Simulation summary

Cs2PtI2Cl4 (space group I4/mmm) / r2SCAN+rVV10 shifted to the HSE06 gap / direct absorption at 589 nm 25 per μm
CaMn2O6 (space group C2/m) / r2SCAN+U shifted to the HSE06 gap / direct absorption at 589 nm 15 per μm
Cs2RhO3 (space group Cmcm) / r2SCAN+rVV10 shifted to the HSE06 gap / direct absorption at 589 nm 5.9 per μm
Ca6Co3RhO12 (space group P-1) / r2SCAN+U shifted to the HSE06 gap / direct absorption at 589 nm 10 per μm / efficiency of an ideal solar cell 0.5 μm thick by direct absorption 28.2 %
Ba2SiP2 (space group P2_1/c) / r2SCAN+rVV10 shifted to the HSE06 gap / direct absorption at 589 nm 16 per μm / efficiency of an ideal solar cell 0.5 μm thick by direct absorption 19.2 %
Rb2BeMnS4 (space group Fddd) / r2SCAN+rVV10 shifted to the HSE06 gap / direct absorption at 589 nm 6.0 per μm
SrCrAtO6 (space group P312) / r2SCAN shifted to the HSE06 gap / direct absorption at 589 nm 48 per μm
Cd2FeGeO4 (space group P1) / r2SCAN+U shifted to the HSE06 gap / direct absorption at 589 nm 4.9 per μm
La3MoO7 (space group Pmn2_1) / r2SCAN+U shifted to the HSE06 gap / direct absorption at 589 nm 4.3 per μm
CaLaTi2O6 (space group P2) / r2SCAN+U shifted to the HSE06 gap / direct absorption at 589 nm 9.0 per μm